DFT results

DFT-r2SCAN run on a-InGaZnO4 at a low density of 5.24 g/cm³, O atom (bonded to 1 In and 2 Ga; 3.53 Å from the defect) at an O vacancy holding one H (charge -1; as H on metal; the missing O was bonded to 2 In and 1 Ga; nearest metals In at 1.6 Å, In at 2.0 Å, In at 2.9 Å, In at 3.5 Å and Ga at 3.5 Å) (remark: such values missed their lab check; a learned potential made the glass; metals trap two of the electrons, and in HSE06 such forms are almost never as stable as charge +1; the sign means little, as η is near 1) finished: ¹⁷O NMR quadrupolar coupling parameter C_Q = 4.81 MHz, η (EFG) = 0.97